Simulation summary

1. Y₄PdS₃ (Cmmm): r²SCAN interband ε2 (3 eV) 4.8, interband ε2 (5 eV) 5.2
2. Ca₂Pd₃Pt (R3̄m): r²SCAN interband ε2 (0.5 eV) 42, interband ε2 (0.75 eV) 45, interband ε2 (1 eV) 28, interband ε2 (1.25 eV) 32, interband ε2 (1.5 eV) 34, interband ε2 (2 eV) 14